AlScIrPt [F-43m] / PET-MAD-S 1.6 (machine-learned potential) (remark: doubtful: the cell is unstable against strain in DFT) / single-crystal elastic constant C11 137.6 GPa / single-crystal elastic constant C12 201.8 GPa / single-crystal elastic constant C44 74.83 GPa
ZrPdNiAl [F4̄3m] / SevenNet-0 (machine-learned potential) / single-crystal elastic constant C11 150.1 GPa / single-crystal elastic constant C12 150.4 GPa / single-crystal elastic constant C44 2.98 GPa
CaAg₂Se₂ [I4/mmm] / PET-OMat-S (machine-learned potential) / single-crystal elastic constant C11 92.48 GPa / single-crystal elastic constant C12 38.44 GPa / single-crystal elastic constant C13 32.74 GPa / single-crystal elastic constant C33 104.4 GPa / single-crystal elastic constant C44 -5.37 GPa
LaLuCu₂O₂Se₂ [P4mm] / MACE-MPA-0 (machine-learned potential) / single-crystal elastic constant C11 134.7 GPa / single-crystal elastic constant C12 24.34 GPa / single-crystal elastic constant C13 34.81 GPa / single-crystal elastic constant C33 73.07 GPa / single-crystal elastic constant C44 -61.83 GPa
Ba₃Sc₂Cu₂O₅Se₂ [I4/mmm] / PBEsol (remark: doubtful: the cell is unstable against strain in DFT) / single-crystal elastic constant C11 175.5 GPa / single-crystal elastic constant C12 82.46 GPa / single-crystal elastic constant C13 60.24 GPa / single-crystal elastic constant C33 101.7 GPa / single-crystal elastic constant C44 -24.93 GPa
HfHgS₂ [R3̄m] / PET-OMAD-S (machine-learned potential) / single-crystal elastic constant C11 85.54 GPa / single-crystal elastic constant C12 10.50 GPa / single-crystal elastic constant C13 -3.44 GPa / single-crystal elastic constant C33 25.41 GPa / single-crystal elastic constant C44 -0.50 GPa
YAu₂As₂ [P3̄m1] / PET-OMat-S (machine-learned potential) / single-crystal elastic constant C11 127.8 GPa / single-crystal elastic constant C12 76.08 GPa / single-crystal elastic constant C13 59.62 GPa / single-crystal elastic constant C33 100.7 GPa / single-crystal elastic constant C44 -1.67 GPa
Zr₃SnH [Pm3̄m] / BEEF-vdW (remark: doubtful: the cell is unstable against strain in DFT) / single-crystal elastic constant C11 103.3 GPa / single-crystal elastic constant C12 114.1 GPa / single-crystal elastic constant C44 70.97 GPa
GaSb₃N₃As [P3m1] / PBEsol (remark: doubtful: the cell is unstable against strain in DFT) / single-crystal elastic constant C11 74.10 GPa / single-crystal elastic constant C12 51.98 GPa / single-crystal elastic constant C13 21.33 GPa / single-crystal elastic constant C33 43.88 GPa / single-crystal elastic constant C44 -52.45 GPa
La₂TiInO₆ [R3̄] / CAM-B3LYP / single-crystal elastic constant C11 215.8 GPa / single-crystal elastic constant C12 237.8 GPa / single-crystal elastic constant C13 99.31 GPa / single-crystal elastic constant C33 238.5 GPa / single-crystal elastic constant C44 -15.29 GPa / maximum spin magnetic moment on a single atom 0.757 μ_B
Fe₅Ni [P4/mmm] / PET-OMat-S (machine-learned potential) (remark: not the ground state) / single-crystal elastic constant C11 297.5 GPa / single-crystal elastic constant C12 34.21 GPa / single-crystal elastic constant C13 106.1 GPa / single-crystal elastic constant C33 203.5 GPa / single-crystal elastic constant C44 55.56 GPa
CaMg₂Cd₂ [I4/mmm] / PET-OMat-S (machine-learned potential) (remark: doubtful: the cell is unstable against strain in DFT) / single-crystal elastic constant C11 27.29 GPa / single-crystal elastic constant C12 41.89 GPa / single-crystal elastic constant C13 25.32 GPa / single-crystal elastic constant C33 64.44 GPa / single-crystal elastic constant C44 17.85 GPa
ZrMo₂Se₈ [P3̄m1] / PET-OMAD-S+D3(BJ) (machine-learned potential) (remark: doubtful: it relaxed to a cell whose proportions differ from the given one's by over 8%) / single-crystal elastic constant C11 51.96 GPa / single-crystal elastic constant C12 65.81 GPa / single-crystal elastic constant C13 24.47 GPa / single-crystal elastic constant C33 26.86 GPa / single-crystal elastic constant C44 9.84 GPa
ZrTaRh₂ [P4/mmm] / SevenNet-0 (machine-learned potential) (remark: doubtful: it relaxed to a cell whose proportions differ from the given one's by over 8%) / single-crystal elastic constant C11 131.4 GPa / single-crystal elastic constant C12 156.7 GPa / single-crystal elastic constant C13 130.5 GPa / single-crystal elastic constant C33 147.6 GPa / single-crystal elastic constant C44 18.45 GPa
LaPO₃ [R3m] / PET-OMAD-S (machine-learned potential) / single-crystal elastic constant C11 57.53 GPa / single-crystal elastic constant C12 171.4 GPa / single-crystal elastic constant C13 26.32 GPa / single-crystal elastic constant C33 43.42 GPa / single-crystal elastic constant C44 -7.93 GPa
MgPb3O4 [P-43m] / MACE-MPA-0 (machine-learned potential) (remark: doubtful: the cell is unstable against strain in DFT) / single-crystal elastic constant C11 75.57 GPa / single-crystal elastic constant C12 55.10 GPa / single-crystal elastic constant C44 -13.23 GPa
TiPdPtGa [F4̄3m] / MACE-MPA-0 (machine-learned potential) (remark: doubtful: the cell is unstable against strain in DFT) / single-crystal elastic constant C11 133.5 GPa / single-crystal elastic constant C12 175.9 GPa / single-crystal elastic constant C44 47.29 GPa
MgSn3O4 [I4mm] / rVV10 / single-crystal elastic constant C11 165.1 GPa / single-crystal elastic constant C12 0.55 GPa / single-crystal elastic constant C13 11.97 GPa / single-crystal elastic constant C33 27.45 GPa / single-crystal elastic constant C44 4.79 GPa
Sn₂GeSiAs₄ [I4̄2m] / PET-MAD-S 1.6 (machine-learned potential) (remark: doubtful: the cell is unstable against strain in DFT) / single-crystal elastic constant C11 87.26 GPa / single-crystal elastic constant C12 52.79 GPa / single-crystal elastic constant C13 26.05 GPa / single-crystal elastic constant C33 22.87 GPa / single-crystal elastic constant C44 10.02 GPa
AgV₂Ga₄ [I4/mmm] / PBEsol (remark: doubtful: the cell is unstable against strain in DFT) / single-crystal elastic constant C11 117.1 GPa / single-crystal elastic constant C12 158.0 GPa / single-crystal elastic constant C13 81.11 GPa / single-crystal elastic constant C33 198.6 GPa / single-crystal elastic constant C44 41.61 GPa
BaAg₂Br₈ [I422] / optB88-vdW / single-crystal elastic constant C11 28.34 GPa / single-crystal elastic constant C12 20.00 GPa / single-crystal elastic constant C13 17.96 GPa / single-crystal elastic constant C33 25.58 GPa / single-crystal elastic constant C44 0.15 GPa
V₈N [Fm3̄m] / PBEsol (remark: doubtful: the cell is unstable against strain in DFT) / single-crystal elastic constant C11 19.21 GPa / single-crystal elastic constant C12 308.2 GPa / single-crystal elastic constant C44 -44.78 GPa
MnGe₄SSe₄ [R3m] / PET-OMat-S (machine-learned potential) (remark: not the ground state) / single-crystal elastic constant C11 51.45 GPa / single-crystal elastic constant C12 50.96 GPa / single-crystal elastic constant C13 18.64 GPa / single-crystal elastic constant C33 33.96 GPa / single-crystal elastic constant C44 -23.87 GPa
ScPdCoGa [F-43m] / SevenNet-0 (machine-learned potential) (remark: not the ground state) / single-crystal elastic constant C11 126.0 GPa / single-crystal elastic constant C12 133.7 GPa / single-crystal elastic constant C44 24.85 GPa